| formula | space group | method | result |
|---|---|---|---|
| Cs3YSc2Te6 | C2/m | r²SCAN+rVV10 | field gradient Vzz (Y) 0.67 ×10²¹ V/m²; field gradient's asymmetry (Y) 0.45; field gradient Vzz (Sc) 0.086 ×10²¹ V/m²; field gradient's asymmetry (Sc) 0.57; quadrupole coupling size (Sc) 0.458 MHz; highest NQR line (Sc) 0.095 MHz |
| Cs3Na2I3Br2 | I4/mmm | r²SCAN+rVV10 | formation energy -1.74 eV/atom |
| C10H10Br2HgN6O2 | P-1 | r²SCAN+rVV10 | energy above hull 210 meV/atom; cohesive energy 4.68 eV/atom; density 2.87 g/cm³; formation energy with spin-orbit coupling -0.208 eV/atom |
| Sc6Ru5Rh | Immm | r2SCAN | volume 16.3 Å³/atom |
| Rb2Pt(OH)6 | R-3 | r2SCAN | hole mass (in the ab plane) 11 m_e; hole mass (along c) 8.1 m_e |
| NbV2B | Cmcm | r2SCAN | states at the Fermi level per eV per atom of its element (Nb 4d) 0.43; states at the Fermi level per eV per atom of its element (V 3d) 1.00; states at the Fermi level per eV per atom of its element (B 2p) 0.11 |
| PbSc2S4 | Pnma | r²SCAN shifted to the HSE06 gap | refractive index at long wavelengths 2.82; electronic permittivity 7.97; refractive index at 589 nm 3.09; birefringence at long wavelengths 0.040; birefringence at 589 nm 0.054; onset of direct absorption at 1 per μm 2.88 eV |
| C12H21NO | P21 | r²SCAN+rVV10 shifted to the HSE06 gap | onset of direct absorption at 1 per μm 5.61 eV; calculated onset above band gap 0.29 eV; onset of direct absorption at 10 per μm 6.43 eV; direct absorption at 589 nm 0.00 per μm; efficiency of an ideal solar cell 0.5 μm thick by direct absorption 0.0 % |
| Y2CoPdC | P4/mmm | r2SCAN | nearest neighbours (Co–C) 1.80 Å; nearest neighbours (Y–C) 2.48 Å; nearest neighbours (Y–Pd) 3.07 Å |
| C22H24N2O6S | P1 | HSE06 | calculated least direct gap 3.34 eV; calculated band gap with spin-orbit coupling 3.32 eV |
| LiCd2GaS4 | I-42m | r²SCAN+SOC | valence split off energy 0.067 eV; valence spin splitting 0.00 meV; conduction spin splitting 0.00 meV |
| Tm2Co12P7 | P-6 | r2SCAN | states at the Fermi level per eV per atom of its element (Tm 5d) 0.30; states at the Fermi level per eV per atom of its element (Co 3d) 0.49; states at the Fermi level per eV per atom of its element (P 3p) 0.15 |
| GeVO4 | I41md | r²SCAN+U shifted to the HSE06 gap | onset of direct absorption at 1 per μm 3.05 eV; calculated onset above band gap 0.21 eV; onset of direct absorption at 10 per μm 3.74 eV; direct absorption at 589 nm 0.00 per μm; efficiency of an ideal solar cell 0.5 μm thick by direct absorption 4.6 % |
| Sr4Nb2O9 | Immm | r2SCAN | electron density of states mass 1.2 m_e; effective density of conduction states at 300 K 3.4e+19 per cm³; distance to the next conduction band 0.04 eV; hole mass 3.3 m_e; hole density of states mass 8.0 m_e; effective density of valence states at 300 K 5.7e+20 per cm³ |
| SrScZn2 | P4/mmm | r2SCAN | width of hyperbolic range 0.36 eV; mean interband ε2 from 800 to 2500 nm 26 |
| Rb3KCu2P2 | Pm | r²SCAN+rVV10 | electron effective mass 0.44 m_e |
| La2RuZn4 | P4/nmm | r2SCAN | shear modulus 38.7 GPa; Young's modulus 101 GPa; Poisson ratio 0.30; density 7.63 g/cm³; hydrostatic bulk modulus 84.5 GPa; universal anisotropy index 0.19 |
| C8H14N4O6P2 | P-1 | r²SCAN+rVV10 shifted to the HSE06 gap | onset of direct absorption at 1 per μm 4.06 eV; calculated onset above band gap 0.01 eV; onset of direct absorption at 10 per μm 4.41 eV; direct absorption at 589 nm 0.00 per μm; efficiency of an ideal solar cell 0.5 μm thick by direct absorption 0.0 % |
| Y4PS3 | Cmmm | r2SCAN | plasma frequency 5.12 eV; rms Fermi velocity 7.70 ×10⁵ m/s; resistivity times mean free path 15.3 ×10⁻¹⁶ Ω m²; lowest plasma frequency 4.73 eV; highest plasma frequency 5.47 eV; resistivity times mean free path along best axis 13.8 ×10⁻¹⁶ Ω m² |
| Cs2Ag2PuSe4 | C2/m | HSE06 | calculated band gap 0.73 eV |
| Ag2SiTe3 | P21/c | r²SCAN+rVV10 | elastic constant (C11) 60.9 GPa; elastic constant (C12) 20.8 GPa; elastic constant (C13) 24.2 GPa; elastic constant (C22) 60.1 GPa; elastic constant (C23) 25.8 GPa; elastic constant (C33) 51.9 GPa |
| MnIn2TeO8 | Cmmm | r²SCAN+U | largest spin moment within a sphere 2.64 μB |
| Fr2AgAlI6 | Fm-3m | r²SCAN shifted to the HSE06 gap+SOC | refractive index at long wavelengths 2.29; electronic permittivity 5.24; refractive index at 589 nm 2.29; onset of direct absorption at 1 per μm 0.91 eV; calculated onset above band gap 0.36 eV; onset of direct absorption at 10 per μm 3.79 eV |
| Pd6GeAs2 | P-62m | r2SCAN | states at the Fermi level 0.46 per eV per atom |